Calculated properties

r²SCAN predicts that BaCaSn2O6 in P4/mmm has a ΔH_f of -2.4 eV/atom. r²SCAN predicts that ordered Ta0.5Nb1.5Ni in Fmm2 has a ΔH_f of -0.2 eV/atom.